Ir1 Ni4 Re3 in P-6m2; DFT-r2SCAN; maximum local magnetic moment: 0.42 μB; saturation magnetic polarisation J_s: 0.21 T; Fermi-level spin polarization magnitude: 28 %; ferromagnetic stabilization energy relative to the lowest competing magnetic order: 5 meV per magnetic atom
lanthanum nickel manganite in P2_1/c; DFT-PBE; maximum local magnetic moment: 2.55 μB; saturation magnetic polarisation J_s: 0.49 T; ferromagnetic stabilization energy relative to the lowest competing magnetic order: 5.1 meV per magnetic atom; vs measured: saturation moment per atom = 0.496 μB (double perovskite, ceramic, low temperature); La2NiMnO6 (double perovskite): ordered moment = 3 μB (ceramic, for Mn, neutron diffraction)
Cd1 Hg2 O3 in Cmcm; r2SCAN+rVV10; bulk modulus B: 57 GPa
B1 Be2 Cl2 Na1 O3 in R32; DFT-HSE06; theoretical minimum direct band gap: 7.10 eV
terbium tetraboride in P4/mbm, spin-unpolarized; DFT-PBE; modulus of rigidity: 145 GPa; Young's modulus: 343 GPa
Mg1 Ni7 in Fm-3m; DFT-r2SCAN; theoretical VBM–CBM gap: 0.00 eV
Ba2BeWO6 in R3m; PBE0; net spin moment: 0.00 Bohr magnetons per atom
α-quartz germanium dioxide, compare: structure; DFT (LDA); theoretical Kohn–Sham gap in the local-density approximation (LDA): 3.49 eV; vs measured: band gap = 6.6 eV (hexagonal, quartz type)
O1 Zr8 in P-3m1; DFT-r2SCAN; ρ: 6.56 g/cm^3; crystal binding energy relative to isolated atoms: 5.95 eV/atom; N(E_F): 1.089 per eV per atom
Au3 Ir1 Zn4 in I4/mmm; DFT-r2SCAN; ρ: 14.44 g/cm^3; formation energy with respect to competing phases: 3 meV atom⁻¹; crystal binding energy relative to isolated atoms: 3.14 eV/atom; N(E_F): 0.26 per eV per atom
Co1 Ni2 O4 in Pmma; r2SCAN+U; maximum local magnetic moment: 2.72 μB; saturation magnetic polarisation J_s: 0.00 T; ferromagnetic stabilization energy relative to the lowest competing magnetic order: -114.9 meV per magnetic atom
Na(HF)2F·H2O in Cc; r2SCAN+rVV10; ρ: 1.91 g/cm^3; formation energy with respect to competing phases: 30 meV atom⁻¹; crystal binding energy relative to isolated atoms: 3.58 eV/atom